Computed values

We ran DFT (LDA) on a (110)-oriented ordered In0.5Al0.5S surface (space group C2/m) (5.1 Å thick) and found that its E_surf is 0.34 J/m².
When a (11-20)-oriented RbNaTlBi surface (space group R3m) (10.6 Å thick) is calculated with MACE-MPA-0 (machine-learned potential), the E_surf is 0.23 J/m².
We ran rev-vdW-DF2 on the (101) surface of Sr2BiF2 (space group I4/mmm) (15.5 Å film) (remark: doubtful) and found that its work function is 2.43 eV.
When a (110)-oriented V2FeGa surface (space group Ama2) (9.3 Å thick) is calculated with DFT-PBEsol, the average nearest-neighbour interatomic distance is 2.321 angstrom, the film thickness measured between the outermost atomic centers is 7.982 angstrom and the shortest nearest-neighbor distance is 2.207 angstrom.
When a 2D form of MnGeTe3 (space group R-3) (1-layer) is calculated with DFT (r2SCAN), the work function is 5.08 eV.
When Mn2Fe2NiPd2 (space group I4mm) is calculated with r2SCAN-L, the total magnetic moment per atom is 1.43 μB/atom.
We ran DFT (r2SCAN) on MnNi3Ga2 (space group P-3m1) (remark: without LO-TO splitting) and found that its highest Γ-point phonon frequency is 265 cm^-1.
We ran DFT-PBEsol on a 2D form of MgMn2O8 and found that its IP is 8.39 eV.
We ran r2SCAN+rVV10 on a neutral N interstitial in Sr2AuIn7 (space group P4mm) (30-atom cell, from the pure elements) (remark: doubtful: it includes the strain energy of another functional's geometry) and found that its defect formation energy is 0.55 eV.
We ran BLYP on a (001)-oriented Pd3AuZn surface (space group C2/c) (9.0 Å thick) and found that its DOS near E_F (about ±0.2 eV) is 0.430 states/eV per atom.
We ran OFR2 on RuNiCu4Al6 (space group P4mm) and found that its DOS near E_F (about ±0.4 eV) is 0.255 states/eV per atom.
We ran DFT-PBEsol on Mn3Rh2Pt (space group P-3m1) and found that its total magnetic moment per atom is 2.16 μB/atom.
We ran DFT-PBEsol on Ag4Cu (space group Cmcm) and found that its computed E_g is 0.00 eV.
When a neutral Br_I center in Mn2Cl2BrI (space group Cm) (24-site supercell) is calculated with SOGGA, the total magnetization of the cell is 0.000 Bohr magnetons and the maximum local spin moment is 4.418 Bohr magnetons.
When LaGaSe2 (space group Pmc2_1) is calculated with DFT (r2SCAN), the harmonic mean of the directional hole effective masses is 0.403 m₀.
When LaScAl2 (space group P4/mmm) is calculated with DFT (r2SCAN), the average volume per atom is 23.3 Å³/atom.
We ran r2SCAN+D3(BJ) on a Cl_Te center (site 1 of 5) in Hf3ZrSe3Te5 (space group P3m1) (substituted fraction x = 1/20) and found that its energy of substitution is -1.17 eV.
We ran PET-OMAD-S (machine-learned potential) on PdAuIn2 (space group P4/mmm) (remark: without LO-TO splitting) and found that its highest Γ-point phonon frequency is 157 cm^-1.
We ran hybrid DFT (HSE06) on a (11-20)-oriented In3Al2PSb4 surface (space group R3m) (4.4 Å thick) and found that its computed direct band gap is 2.108 eV.
When a (100)-oriented Tl3SeF surface (space group P2_1/m) (15.2 Å thick) is calculated with LAK (remark: doubtful: it includes the strain energy of another functional's geometry), the E_surf is 0.21 J/m².
When an Au_Ag center in AgGa2Se4 (space group P-42m) (substituted fraction x = 1/4) is calculated with DFT-PBEsol, the energy of substitution is 0.25 eV.
We ran DFT (LDA) on a Cu_Co center (12-fold site) in Ti4Co7Ge3Si3 (space group R3m) (substituted fraction x = 1/14) and found that its DOS near E_F (about ±0.4 eV) is 0.735 states/eV per atom.
We ran DFT-PBEsol on Sc4PtNi3 (space group R-3m) and found that its E_form is -0.69 eV per atom.
We ran hybrid DFT (HSE06) on the (11-20) surface of SnGe3Se3Te (space group R3m) (6.1 Å film) and found that its average nearest-neighbour interatomic distance is 2.534 angstrom, its film thickness measured between the outermost atomic centers is 4.239 angstrom and its shortest nearest-neighbor distance is 2.320 angstrom.